Calculated properties

crystal & space group & method & volume [Å³/atom] \\
\hline
Al3 Pt4 W1 & P4/mmm, #123 & HSE12+SOC & 14.4 \\
AgMn2InTe4 & I-42m & MACE-MPA-0+D3(BJ) (machine-learned potential) & 32.1 \\